Computed values

Calculations on CaAu2 (space group I4/mmm) (wavelength: 633, thickness: 10) with GGA-PBE yield a CIELAB b* of 19, a CIELAB chroma C*ab of 21, a total solar absorptance of a smooth, flat surface of 43 %, a VLT of a 10 nm film of 26 % and a hyperbolic window width ΔE of 0.00 eV.
Calculations on Cs₄Ag₃Cl₃ (space group R3̄m, no. 166) (wavelength: 633, thickness: 10) with r²SCAN yield a CIELAB b* of 61, a CIELAB chroma C*ab of 63, a total solar absorptance of a smooth, flat surface of 54 %, a visible light transmission (VLT) at 10 nm film thickness of 93 %, a hyperbolic window width ΔE of 1.57 eV and a reflectance difference between polarizations at 633 nm of 42 points.